First-principles data

Q: What does r²SCAN+rVV10 give for HCl on the 0.25 ML hcp-O (2×2) precovered Ru(0001) surface (coverage 0.99 per nm², reacted: split into Cl (on Ru) and H (on Ru), 1 Cl-H bond opened) (remark: not checked against measurements; other products may be lower)?
A: The reactive adsorption energy from the gas (negative if exothermic) is -1.74 eV.

Q: What does HSE06-D3//r²SCAN+rVV10 give for GaCl3 on the 2×1 reconstructed Si(100) surface terminated by one H per dimer atom (coverage 0.85 per nm², reacted: 1 of its Cl on 1 Si, its Ga on 1 Si, inserted into a surface bond, and in the surface 1 Si-Si bond opened) (remark: not checked against measurements; counts from the monomer, though the vapour can be largely dimers; other products may be lower)?
A: The reactive adsorption energy from the gas (negative if exothermic) is -0.93 eV.